Simulation summary

When a shorted MIM structure with iridium-terminated IrAl(001) plates and a (001)-oriented P4mm PbZr0.5Ti0.5O3 insulator (16 cation planes thick, ending in (Zr,Ti)O2 below and PbO above, ordered alloy, CsCl-type IrAl strained to fit the film, abrupt single-domain model, polarized away from the top interface) is calculated with r2SCAN+rVV10 (remark: not checked against measurements; the electrode is strained by up to 5.7%; carriers spilled into the film in r2SCAN+rVV10, so barriers and fields reflect a pinned band edge, not the interface), the zero-field P⊥ of the film-center structure is 72.2 μC/cm2 and the electric displacement field at the center of the film is 69.6 μC/cm2.
We ran r2SCAN+rVV10 on a polar Pca2_1 HfO2(001) slab between the (110) faces of two molybdenum electrodes shorted together (t = 10 cation planes, Mo (bcc) strained to film, abrupt, single-domain, P relative to Fm-3m fluorite) (remark: not checked against measurements) and found that its P⊥ (E = 0, mid-film structure, vs. cubic fluorite) is 57.3 μC/cm2, its electric displacement field at the center of the film is 58.1 μC/cm2, its mid-film ε⊥ (vs. bulk clamped to the film's in-plane lattice) is -0.1 % and its average out-of-plane polar cation–anion displacement in the bulk is 0.29 Å.